Computed values

When a (110) film of VFe2Pt3 intermetallic (t_film ≈ 8 Å, surface ∥ parent {110}_tet, Co replacing the outermost Fe) is calculated with r2SCAN (remark: doubtful), the electron work function is 4.80 eV.
We ran TM on the (100) facet of tetragonal TiPd2Sn intermetallic (space group I4/mmm) (8.5 Å thick layer) and found that its electron work function is 4.49 eV.